Calculated properties

| Crystal | Symmetry | Functional | Result |
|---|---|---|---|
| MnCo5 | P4/mmm, #123 | DFT (r2SCAN) | unscreened plasma energy of free electrons 6.19 eV; lowest plasmon 15.43 eV; plasmonic quality −ε1/ε2 at 633 nm 0.11; sunlight absorbed by an opaque piece 35 %; daylight through a 10 nm film 24 %; width of hyperbolic range 0.00 eV |
| ZnGeTeO6 | P-31c, #163 | DFT (r2SCAN) | volume 11 Å³/atom |
| C5H16Cl2MgO9P2 | P-1, #2 | r2SCAN+rVV10 | electrons per atom (filled shells, O 2p) 5.0; band centre from the valence band top (filled shells, O 2p) -3.00 eV; electrons per atom (filled shells, Cl 3p) 5.1; band centre from the valence band top (filled shells, Cl 3p) -2.22 eV |
| Hf2NbPt | P4/mmm, #123 | DFT (r2SCAN) | electrons per atom (filled shells, Hf 5d) 3.0; band centre from the Fermi level (filled shells, Hf 5d) -2.19 eV; electrons per atom (filled shells, Nb 4d) 4.4; band centre from the Fermi level (filled shells, Nb 4d) -1.45 eV; electrons per atom (filled shells, Pt 5d) 8.9; band centre from the Fermi level (filled shells, Pt 5d) -4.13 eV |
| Ti3Rh2IrGa3 | P-62m, #189 | DFT (r2SCAN) | unscreened plasma energy of free electrons 1.72 eV; lowest plasmon 14.73 eV; sunlight absorbed by an opaque piece 45 %; daylight through a 10 nm film 13 %; width of hyperbolic range 0.00 eV; mean interband ε2 from 800 to 2500 nm 27 |
| Ca2MnPt7P3 | I-4m2, #119 | DFT (r2SCAN) | mean Bader charge (Ca) 1.44 e; mean Bader charge (Mn) 1.12 e; mean Bader charge (Pt) -0.53 e; mean Bader charge (P) -0.09 e |
| Sr2Pt | C2/m | r2SCAN+rVV10 | reflectance (450 nm) 31 %; reflectance (550 nm) 43 %; reflectance (633 nm) 50 %; reflectance (650 nm) 52 % |
| HfCu6Si2 | P4/mmm, #123 | DFT (r2SCAN) | mean Bader basin volume (Hf) 13.9 Å³; mean Bader basin volume (Cu) 12.0 Å³; mean Bader basin volume (Si) 15.1 Å³ |
| TiMnP | P-62m, #189 | DFT (r2SCAN) | nearest neighbours (Mn–P) 2.32 Å; nearest neighbours (Ti–P) 2.55 Å |
| ScTiCoRu | P4mm | DFT (r2SCAN) | unscreened plasma energy of free electrons 3.48 eV; least unscreened plasma energy over polarisations 3.16 eV; lowest plasmon 12.90 eV; sunlight absorbed by an opaque piece 46 %; daylight through a 10 nm film 18 %; width of hyperbolic range 0.00 eV |
| CsCl3 | R-3m, #166 | r2SCAN+rVV10 | electron mass (in the ab plane) 16 m_e; electron mass (along c) 0.41 m_e |
| Ba2Ga3Al6 | P-62m | DFT (r2SCAN) | mean Bader charge (Ba) 1.11 e; mean Bader charge (Ga) -1.64 e; mean Bader charge (Al) 0.45 e |